Computed values

La2RhPtZn4 (Amm2), point defect V(Pt) (q = 0), 32 atoms per supercell
functional: vdW-DF2
density of states N(E) averaged over approximately EF ± 0.4 eV: 0.504 states/eV per atom

double perovskite Ba2LuBiO6, point defect V(Ba) (q = 0), 30 atoms per supercell
functional: LDA
net spin magnetic moment per cell: 1.995 Bohr magnetons
maximum local spin moment: 0.121 Bohr magnetons

Sr5As3 (P6_3/mcm), point defect Ba(Sr) (3-fold site), 1 of 20 replaced
functional: r2SCAN
density of states N(E) averaged over approximately EF ± 0.4 eV: 0.250 states/eV per atom

Hf2Zr3Sb3 (P63/mcm), Ta substituting for Hf, 1 in 8
functional: rev-vdW-DF2
density of states N(E) averaged over approximately EF ± 0.4 eV: 0.831 states/eV per atom

α-gadolinium(III) sulfide(001), film 22.6 angstroms in thickness
functional: PBEsol
maximum local spin moment: 6.931 Bohr magnetons

Y3AlO6 (Cmc2_1), point defect Cd(Al), 1 of 4 replaced
functional: PBEsol
substitution energy: 7.02 eV

scandium monoselenide(11-20) (P-6m2), film 16.3 angstroms in thickness
functional: r2SCAN
work function: 3.28 eV

B2PSb(11-20) (R3m), film 5.2 angstroms in thickness
functional: sX-LDA
remark: doubtful: it includes the strain energy of another functional's geometry
specific surface energy: 1.50 J m-2

Mg5In2Ga(100) (I4/mmm), film 11.1 angstroms in thickness
functional: PBEsol
specific surface energy: 0.72 J m-2

Pt9Sn2Bi (P4/mmm), point defect C(i) (q = 0), 24-atom host supercell, chemical potentials taken from the elemental phases
functional: r2SCAN+SOC
remark: doubtful: it includes the strain energy of another functional's geometry
E_form: 2.72 eV

Na10SrSn12 (I-43m), neutral Na-on-Sn antisite, 46-atom cell, from the pure elements
functional: PBEsol
E_form: 1.11 eV

InAlPSb (P222_1), point defect As(Sb), dopant: As, 25%
functional: HSE06
a-axis lattice constant: 5.961 Å
lattice parameter b: 5.962 Å
c-axis length: 5.946 Å
average distance from the dopant site to its 4 nearest neighbors: 2.580 Å
ΔV_atom/V_atom: -2.779 %

Fe2AlSi (P4/mmm), point defect Mn(Fe), 1 of 16 replaced
functional: PBEsol
density of states N(E) averaged over approximately EF ± 0.4 eV: 0.774 states/eV per atom
spin polarisation of the electronic states near the Fermi level: -12.05 %
net spin magnetic moment per cell: 3.558 Bohr magnetons
maximum local spin moment: 1.840 Bohr magnetons

BaSrNi2O6 (P-6m2)
functional: HSE06
calculated bandgap energy: 3.21 eV

Cs4RuO4 (I4/m), (100) surface, 8.5 Å film
functional: r2SCAN
remark: not the ground state
electron affinity: 0.91 eV

RuCo4Ag3 (P1)
functional: PBEsol
density of states N(E) averaged over approximately EF ± 0.4 eV: 1.007 states/eV per atom
spin polarisation of the electronic states near the Fermi level: -49.22 %
maximum local spin moment: 1.762 Bohr magnetons

SrIn2Bi(100) (Pmmn), film 9.7 angstroms in thickness
functional: r2SCAN
specific surface energy: 0.43 J m-2

wurtzite magnesium telluride, point defect Fe(Mg), 1 of 24 replaced
functional: WC
net spin magnetic moment per cell: 4 Bohr magnetons
maximum local spin moment: 3.377 Bohr magnetons

GaAl3PSb3 (Amm2)
functional: PBEsol
bulk modulus K: 59 GPa

Mo2Cr3C2 (C2/m)
functional: r2SCAN+rVV10
V/N: 10.4 Å³ per atom

LaCu2P2(100) (P4/nmm), film 4.2 angstroms in thickness
functional: PBEsol
work function: 4.03 eV

Y3Zn2Al3(010) (Cmcm), film 10.5 angstroms in thickness
functional: r2SCAN
density of states N(E) averaged over approximately EF ± 0.2 eV: 0.504 states/eV per atom

Sc5Ru4In (P4/mmm), (110) surface, 9.1 Å film
functional: r2SCAN
mean nearest-neighbor separation: 2.723 Å
separation of the film's two opposite outermost atomic planes: 7.112 Å
minimum distance between any two atoms: 2.617 Å

W3MoS4Se2Te2 (P3m1), point defect V(S) (q = 0) (site 4 of 4), 36-atom host supercell, chemical potentials taken from the elemental phases
functional: HSE06
remark: doubtful: it includes the strain energy of another functional's geometry
E_form: 3.75 eV

Cs4In2SeCl9 (Cm), closely spaced impurity pair
functional: SCAN0
calculated width of the largest electronic gap close to EF: 3.475 eV
calculated energy gap between occupied and unoccupied states: 3.475 eV

rock-salt hafnium(IV) carbide (Fm-3m), point defect Sb(Hf), 1 of 16 replaced
functional: PBEsol
substitution energy: 6.59 eV

KLiMnCl6 (P312)
functional: r2SCAN
a-axis lattice constant: 6.300 Å
c-axis length: 6.863 Å

WRuNiSi3 (R3m)
functional: HSE06
calculated Eg^dir: 0.729 eV

TiSiGe (Pm)
functional: PET-OMat-S (machine-learned potential)
θD from the mean sound velocity: 485.3 K

Hf2Te (C2/m)
functional: rev-vdW-DF2
remark: doubtful: it includes the strain energy of another functional's geometry
formation energy from the elements: -0.47 eV atom⁻¹

Ba2IrZn6 (P-3m1)
functional: r2SCAN+SOC
density of states N(E) averaged over approximately EF ± 0.4 eV: 0.511 states/eV per atom

FrMnCl3 (P6_3/mmc), point defect Bi(Mn), 1 of 6 replaced
functional: r2SCAN
substitution energy: 3.55 eV